Computed values

| compound | system | functional | remark | result |
|---|---|---|---|---|
| amorphous InGaO_x (In/Ga = 2/1) | In atom (with a share of the trapped electrons; neighbours O at 2.13, 2.16, 2.19, 2.35 and 2.37 Å; nearest metal In at 3.14 Å; 1.92 Å from the defect) at an O vacancy (charge 0; the missing O was bonded to 4 In; nearest metals In at 1.7 Å, In at 1.9 Å, In at 2.3 Å, In at 2.4 Å and Ga at 3.5 Å) | LAK on r2SCAN geometries | such values missed their lab check, which had only other elements; a learned potential made the glass; it may ionize in a larger cell | ¹¹⁵In NMR quadrupolar coupling parameter C_Q 228 MHz; η (EFG) 0.48 |
| amorphous In-Zn oxide (In:Zn = 2:1) | In atom (bonded to 5 O at 2.08 to 2.19 Å), defect-free, quenched sample 3 | HSE06 on r2SCAN geometries | such values missed their lab check, which had only other elements; a learned potential made the glass | ¹¹⁵In NMR quadrupolar coupling parameter C_Q 134 MHz |